Crystal & Space group & Method & Volume [Å³ per atom] \\
\hline
monoclinic BNH & C2/m & r2SCAN+rVV10 & 8.9 \\